Calculations on tetragonal CdGeRb2Se4 (space group I-4) with HSE06 yield a mass per unit volume of 4.226 g/cm^3, an average distance from each atom to its closest neighbor of 2.688 Å, a lattice parameter a of 7.706 Å, a lattice parameter c of 8.893 Å and a Rb-site bond distance averaged over the first neighbor shell of 3.610 Å. With PBEsol, we obtain for tetragonal Ta2V (space group I4/mmm) a mean atomic volume of 16.1 Å3/atom.